First-principles data

HSE06 on r2SCAN geometries predicts that a Ga atom (neighbours O at 1.85, 1.85 and 1.87 Å; H at 1.59 Å; nearest metal Ga at 3.03 Å; 1.59 Å from the defect) at an O vacancy holding two H (charge 0; as two H on metals; the missing O was bonded to 1 In and 2 Ga; nearest metals Ga at 2.0 Å, Ga at 2.0 Å, In at 2.4 Å, Zn at 2.9 Å and Zn at 3.0 Å) in amorphous InGaZnO4 (remark: such values missed their lab check; a learned potential made the glass) has a ⁷¹Ga quadrupolar coupling constant C_Q of -9.1 MHz and an EFG asymmetry parameter η of 0.31.